Calculated properties

compound  case  functional  remark  result
a-HfO₂ with an OH site density of 6.7 sites/nm²  HfCl4 adsorbed on a full inhibitor layer of butyl(dimethylamino)dimethylsilane (bound by SiMe2(nBu)(NMe2) + H* → SiC6H15* + C2H7N; 2.5 per nm²), less one molecule per cell,, 1.19 nm² supercell, gas pressure 10 Pa  transition-state theory on r²SCAN+rVV10  not checked against measurements; one patch of a glass that a learned potential made; with estimated vibrations  log10 of the equilibrium fractional coverage by the intact molecule at 250 °C, ignoring reactions 0.0
pristine (100) surface of TiN  reaction SiH3(NSi2H6) → SiH2(NSi2H6)* + H* at a full inhibitor layer of aniline (bound by aniline → C6H6N* + ½ H2; 4.5 per nm²), 1.78 nm² supercell, gas pressure 10 Pa  transition-state theory on rev-vdW-DF2//r²SCAN+rVV10  not checked against measurements; its electronic state is in doubt; with estimated vibrations  Arrhenius parameter E_a for the rate constant from the adsorbed state at 250 °C 1.74 eV; log10 of the rate constant from the adsorbed state in s⁻¹ at 250 °C -8.3